Simulation summary

With r²SCAN, we obtain for orthorhombic Al2 La3 Zn3 in Cmcm, #63 a real permittivity ε′ at 633 nm of -3.0 and an Im(ε) at 633 nm of 26.
Calculations on tetragonal Al2 Fe1 Ni1 in P4/mmm, #123 with r²SCAN yield a real permittivity ε′ at 633 nm of -1.1 and an Im(ε) at 633 nm of 19.
Calculations on tetragonal B2 Co1 Fe1 Hf1 in I-4m2, #119 with r²SCAN yield a real permittivity ε′ at 633 nm of -0.61 and an Im(ε) at 633 nm of 20.
With r²SCAN, we obtain for SrCu5P3 in Cmcm a real permittivity ε′ at 633 nm of 6.4 and an Im(ε) at 633 nm of 9.6.
Calculations on tetragonal In4 Mg1 Sr5 in P4/mmm, #123 with r²SCAN yield a real permittivity ε′ at 633 nm of -6.9 and an Im(ε) at 633 nm of 12.
With r²SCAN, we obtain for rhombohedral Ag1 C1 Sc2 in R-3m, #166 a real permittivity ε′ at 633 nm of 3.5 and an Im(ε) at 633 nm of 13.
Calculations on AgGa6Al12 in R-3 with r²SCAN yield a real permittivity ε′ at 633 nm of -49 and an Im(ε) at 633 nm of 27.
Calculations on tetragonal Ba1 Pd1 Pt1 Sb2 in I4/mmm, #139 with r2SCAN+rVV10 yield a real permittivity ε′ at 633 nm of 1.8 and an Im(ε) at 633 nm of 13.
With r²SCAN, we obtain for hexagonal C1 Ga1 Mn1 Mo1 in P-6m2, #187 a real permittivity ε′ at 633 nm of 2.0 and an Im(ε) at 633 nm of 19.
With r²SCAN, we obtain for tetragonal Ir1 Mg1 Rh1 Ta1 in I-4m2, #119 a real permittivity ε′ at 633 nm of 8.9 and an Im(ε) at 633 nm of 23.
Calculations on tetragonal Ir1 Nb1 Zr2 in P4/mmm, #123 with r²SCAN yield a real permittivity ε′ at 633 nm of -6.6 and an Im(ε) at 633 nm of 25.
Calculations on tetragonal As4 Cl2 Cu4 La5 O4 in I4/mmm, #139 with r²SCAN yield a real permittivity ε′ at 633 nm of 16 and an Im(ε) at 633 nm of 16.
With r²SCAN, we obtain for La3CeNd2N6 in C2/m a real permittivity ε′ at 633 nm of 6.8 and an Im(ε) at 633 nm of 4.1.
With r²SCAN, we obtain for monoclinic Ca8 Ir1 Sn2 in C2/m, #12 a real permittivity ε′ at 633 nm of 3.4 and an Im(ε) at 633 nm of 16.
Calculations on hexagonal Ag1 Ca2 Mg3 in P6_3/mmc, #194 with r²SCAN yield a real permittivity ε′ at 633 nm of -16 and an Im(ε) at 633 nm of 7.1.
Calculations on cubic Ga7 Zn1 in Fm-3m, #225 with r²SCAN yield a real permittivity ε′ at 633 nm of -63 and an Im(ε) at 633 nm of 17.
With r²SCAN, we obtain for BaCaGa2Si2 in P63/mmc a real permittivity ε′ at 633 nm of 14 and an Im(ε) at 633 nm of 9.5.
Calculations on rhombohedral N1 P3 Se3 Y8 in R-3m, #166 with r²SCAN yield a real permittivity ε′ at 633 nm of 1.3 and an Im(ε) at 633 nm of 5.3.
With r²SCAN, we obtain for cubic In12 La4 Ni1 in Im-3m, #229 a real permittivity ε′ at 633 nm of -14 and an Im(ε) at 633 nm of 26.
Calculations on MgZnAl3 in P21/m with r²SCAN yield a real permittivity ε′ at 633 nm of -41 and an Im(ε) at 633 nm of 26.
Calculations on tetragonal Au4 Ca1 Sc1 in P4/mmm, #123 with r²SCAN yield a real permittivity ε′ at 633 nm of 3.3 and an Im(ε) at 633 nm of 13.
With r²SCAN, we obtain for monoclinic Ge4 Ir1 Ni3 in Pm, #6 a real permittivity ε′ at 633 nm of 4.1 and an Im(ε) at 633 nm of 21.
Calculations on tetragonal Ba1 Mg9 Pt2 in I4_1/amd, #141 with r²SCAN yield a real permittivity ε′ at 633 nm of -13 and an Im(ε) at 633 nm of 15.
Calculations on Sr2MgAg4Ge3 in P-4m2 with r²SCAN yield a real permittivity ε′ at 633 nm of -6.4 and an Im(ε) at 633 nm of 12.